{"formula": "CsMgBeF5", "sg": "P1", "xc": "DFT (LDA)", "remark": "doubtful: it includes the strain energy of another functional's geometry", "formation energy [eV/atom]": -3.3}
{"formula": "Rb2In2PbSn", "sg": "P4mm", "xc": "DFT-r2SCAN", "formation energy [eV/atom]": -0.3}
{"formula": "ordered Mg0.75Zn0.25Se", "sg": "I-42m", "xc": "PET-MAD-S 1.6+D3(BJ) (machine-learned potential)", "formation energy [eV/atom]": -1.3}
{"formula": "K3Cl2Br", "sg": "P-3m1", "xc": "DFT-HSE06", "formation energy [eV/atom]": -2.0}
{"formula": "CaCu2Si", "sg": "P63/mmc", "xc": "PET-MAD-S 1.6 (machine-learned potential)", "formation energy [eV/atom]": -0.3}
{"formula": "NbZr3Ti2N6", "sg": "P-3m1", "xc": "DFT-HSE06", "formation energy [eV/atom]": -1.7}
{"formula": "ordered Cd0.75Hg0.25S0.25Te0.75", "sg": "Pm", "xc": "r²SCAN-L", "formation energy [eV/atom]": -0.5}
{"formula": "Ta4Nb4Ni3Pd", "sg": "I4mm", "xc": "DFT-PBEsol", "formation energy [eV/atom]": -0.2}
{"formula": "Na3Ca3AsSb2", "sg": "P-62m", "xc": "SCAN+rVV10", "remark": "doubtful: the cell isn't fully relaxed", "formation energy [eV/atom]": -0.9}
{"formula": "Mn3Rh", "sg": "Pm-3m", "xc": "DFT-r2SCAN", "remark": "doubtful: a missing or small moment may come from starting with too little spin, or none", "formation energy [eV/atom]": 0.4}
{"formula": "CdPb2SnTe4", "sg": "P2/m", "xc": "DFT (LDA)", "formation energy [eV/atom]": -0.3}
{"formula": "ZrTa3Cr8", "sg": "P-4m2", "xc": "PET-OMat-S (machine-learned potential)", "formation energy [eV/atom]": -0.1}
{"formula": "Hf2ZrNbN4", "sg": "Pmmm", "xc": "DFT-HSE06", "formation energy [eV/atom]": -1.6}
{"formula": "LaPtGe3", "sg": "I4mm", "xc": "AM05", "formation energy [eV/atom]": -0.8}
{"formula": "Ti3Cu", "sg": "Fm-3m", "xc": "MACE-MPA-0 (machine-learned potential)", "formation energy [eV/atom]": 0.1}
{"formula": "LaTi2PdIr", "sg": "I4mm", "xc": "DFT-HSE06", "formation energy [eV/atom]": -0.7}